According to optB88-vdW//rev-vdW-DF2, HCHO on Mo(110) in the presence of preadsorbed acac (2.3 ligands/nm²) (1.75 nm² cell, acac: acetylacetonate) (remark: the same calculation in rev-vdW-DF2 missed its lab check on clean surfaces; the layer has a lower arrangement that the search missed) has a binding energy to the surface (negative if bound) of -1.79 eV.